First-principles data

1. (001)-oriented RuNi2Si6 surface in #71, 17.5 Å thick film: PBE specific surface energy 1.63 J/m^2
2. ZnAl2O4 (zinc aluminate) in #141: HSE06 calculated maximum bandgap in the neighbourhood of the Fermi energy 5.679 eV, calculated E_LUMO − E_HOMO 5.679 eV
3. Al5In3Ga4Te2Se10, free-standing 2D crystal: r2SCAN (remark: doubtful: it includes the strain energy of another functional's geometry) formation energy -0.67 eV per atom
4. Ga2Al2GeO8 in #12, neutral O interstitial, supercell size: 39 atoms: WC calculated maximum bandgap in the neighbourhood of the Fermi energy 2.761 eV, calculated E_LUMO − E_HOMO 2.761 eV
5. BaCaW2O8 in I-4: PBEsol formation energy -2.67 eV per atom
6. ZrMoTe8 in #89: PBEsol unit-cell edge length a 6.464 Å, c-axis lattice parameter 6.890 Å, volumetric mass density 6.967 g/cm3, mean distance to the closest neighbouring atom 2.843 Å, mean nearest-neighbour (NN) distance of molybdenum for a coordination number of 8 2.831 Å
7. SrFeNO2 in #123, substitutional C impurity at the N site, with 16.7% carbon: PBE electronic DOS in a window of about ±0.4 eV centered on the Fermi energy 0.481 states/eV per atom, spin polarization around the Fermi energy -14.37 %, total spin moment m_s of the cell 12.21 μB, max. atomic spin moment m_s 2.229 μB
8. (001)-oriented WCr2Si6 surface in #21, 19.2 Å thick film: PBEsol (remark: doubtful) specific surface energy 2.10 J/m^2
9. (11-20)-oriented hcp hafnium surface, 9.6 Å thick film: PBE (remark: doubtful) electronic DOS in a window of about ±0.2 eV centered on the Fermi energy 0.770 states/eV per atom
10. Al5PSbAs3 in P1: r2SCAN calculated maximum bandgap in the neighbourhood of the Fermi energy 1.059 eV, calculated E_LUMO − E_HOMO 1.059 eV
11. Cd3ZnSe4 in #25: Stillinger-Weber (force field) mean atomic volume 26.4 Å^3/atom
12. (100)-oriented KIn2Ga2 surface in #139, 6.9 Å thick film: PBE (remark: doubtful: it includes the strain energy of another functional's geometry) specific surface energy 0.43 J/m^2